{"compound": "Ge5HfN8", "space_group": "Pm", "method": "vdW-DF-C09", "electron band mass [m₀]": 0.24}
{"compound": "Li₆Hf₂O₇", "space_group": "C2/c, #15", "system": "[100] axis strained by +2.4%, remaining dimensions unchanged", "method": "PBE", "electron band mass [m₀]": 0.81}
{"compound": "NaCuH₂O₂", "space_group": "C2, #5", "method": "PBE", "electron band mass [m₀]": 1.07}
{"compound": "ordered Sn₀.₂₅Si₀.₇₅O₂", "space_group": "C2, #5", "method": "LDA+U", "electron band mass [m₀]": 0.64}
{"compound": "ordered Sn₀.₅Si₀.₅Se₂", "space_group": "P2, #3", "method": "TPSS", "electron band mass [m₀]": 1.28}
{"compound": "PbZnSSe", "space_group": "P6₃mc, #186", "system": "fixed PbCdSSe cell", "method": "rev-vdW-DF2", "remark": "doubtful", "electron band mass [m₀]": 0.16}
{"compound": "MgCdIn4S8", "space_group": "F-43m", "method": "r2SCAN", "electron band mass [m₀]": 0.17}
{"compound": "KNaMg2As2", "space_group": "P4mm", "system": "-1.5% biaxial strain in the (100) plane", "method": "PBEsol", "electron band mass [m₀]": 0.13}